Computed values

PBEsol on HSE06 geometries run on aluminum nitride, Zr-Zr pair (Zr_Al–Zr_Al), charge -1, spin 1/2, about Cs symmetry, nucleus: Al with 4 N at 1.83 to 1.90 Å, 3.25 Å from the atom with the most spin, mean of 2 alike (remark: the isotropic part lacks core polarization) finished: a_iso(²⁷Al) = 18.4 MHz, ²⁷Al anisotropic hyperfine constant b (A∥ = a + 2b) = 1.10 MHz